Simulation summary

Within DFT (r2SCAN), TiTaWSi6 (P2) (-3% uniaxial strain along [001]) is found to have a longest distance from W to its first shell of neighbours of 2.712 Å and a mean transverse strain of 0.467 %.

W₂MoO₉ (#65) ((001) in-plane biaxial strain of -4.5%) was studied in DFT-PBEsol, where its longest distance from W to its first shell of neighbours equals 1.911 Å and its strain normal to the (001) plane equals 0.514 %.

Within DFT-PBEsol, WTiSi₂ (#26) (uniaxially strained by +2% along [001]) is found to have a longest distance from W to its first shell of neighbours of 2.613 Å and a mean transverse strain of -0.694 %.

WMoSi4 (C2/m) (+2% biaxial strain in the (001) plane) was studied in DFT-PBEsol, where its longest distance from W to its first shell of neighbours equals 2.663 Å and its strain normal to the (001) plane equals -0.893 %.

Within DFT (LDA), WGeSi (#63) (uniaxially strained by -1.6% along [100]) is found to have a longest distance from W to its first shell of neighbours of 2.712 Å and a mean transverse strain of 0.245 %.

ordered W₀.₂₅Mo₀.₇₅S₂ (#25) ((010) in-plane biaxial strain of -1.5%) was studied in PBE+D3(BJ), where its longest distance from W to its first shell of neighbours equals 2.396 Å and its strain normal to the (010) plane equals 0.525 %.

Within DFT-PBE, TiWO₅ (#38) ((010) in-plane biaxial strain of -1.2%) is found to have a longest distance from W to its first shell of neighbours of 2.005 Å and a strain normal to the (010) plane of 0.640 %.

Within DFT-PBE, raspite-type PbWO₄ (uniaxially strained by +0.5% along [100]) is found to have a longest distance from W to its first shell of neighbours of 2.265 Å and a mean transverse strain of -0.146 %.

Within DFT-PBEsol, ordered W₀.₇₅Mo₀.₂₅Si₂ (#12) (at a pressure of 2.5 GPa) is found to have a longest distance from W to its first shell of neighbours of 2.612 Å and a change in volume of -1.064 %.

Within DFT (r2SCAN), WTiO₄ (#47) ((100) in-plane biaxial strain of -1.5%) is found to have a longest distance from W to its first shell of neighbours of 2.021 Å and a strain normal to the (100) plane of 1.541 %.

Within DFT-PBE, ordered W₀.₇₅Mo₀.₂₅O₃ (#25) is found to have a longest distance from W to its first shell of neighbours of 1.914 Å.

Within DFT-PBEsol, WRu₄Ir (#38) (uniaxially strained by -1.2% along [100]) is found to have a longest distance from W to its first shell of neighbours of 2.775 Å and a mean transverse strain of 0.324 %.

TaWMo2Se8 (Pmm2) was studied in PBE+D3(BJ), where its longest distance from W to its first shell of neighbours equals 2.541 Å.

Within rev-vdW-DF2, WO2F2 (Pmc21) (+2% biaxial strain in the (100) plane, other dimensions held) (remark: doubtful) is found to have a longest distance from W to its first shell of neighbours of 2.200 Å.

WIrO₄ (#47) (uniaxially strained by -1% along [100]) was studied in DFT-PBE, where its longest distance from W to its first shell of neighbours equals 2.060 Å.

ordered WS₁.₅Te₀.₅ (#44) ((010) in-plane biaxial strain of -1.2%) was studied in PBE+D3(BJ), where its longest distance from W to its first shell of neighbours equals 2.716 Å and its strain normal to the (010) plane equals 0.470 %.

WGeSi₂O₈ (#12) (uniaxially strained by -0.5% along [010]) was studied in DFT-PBEsol, where its longest distance from W to its first shell of neighbours equals 1.973 Å and its mean transverse strain equals 0.155 %.

Within DFT (r2SCAN), Ta₂WCN₂ (#6) (uniaxially strained by +2.4% along [001]) is found to have a longest distance from W to its first shell of neighbours of 2.162 Å and a mean transverse strain of -0.625 %.

WMoN2 (Pmm2) was studied in DFT-PBEsol, where its longest distance from W to its first shell of neighbours equals 2.179 Å.

W₃MoS₂Se₆ (#6) (uniaxially strained by +3% along [010]) was studied in PBE+D3(BJ), where its longest distance from W to its first shell of neighbours equals 2.552 Å and its mean transverse strain equals -0.537 %.

Within DFT-PBE, WMoGeSi₃ (#38) (uniaxially strained by -2.25% along [001]) is found to have a longest distance from W to its first shell of neighbours of 2.663 Å and a mean transverse strain of 0.406 %.

WMo₂S₆ (#8) (uniaxially strained by +0.75% along [010]) was studied in PBE+D3(BJ), where its longest distance from W to its first shell of neighbours equals 2.409 Å and its mean transverse strain equals -0.162 %.

VWC₂ (#25) ((001) in-plane biaxial strain of -4.5%) was studied in DFT (r2SCAN), where its longest distance from W to its first shell of neighbours equals 2.156 Å and its strain normal to the (001) plane equals 3.007 %.

Within DFT-PBE, W₂Co₂CuAl₃ (#47) ((100) in-plane biaxial strain of +1.5%) is found to have a longest distance from W to its first shell of neighbours of 2.802 Å and a strain normal to the (100) plane of -2.194 %.